With r²SCAN, we obtain for the neutral Ptᵢ defect in PtY₂N₂ (#139) (simulation box of 25 atoms) an average DOS within approximately ±0.4 eV of the Fermi level of 0.111 states/eV per atom.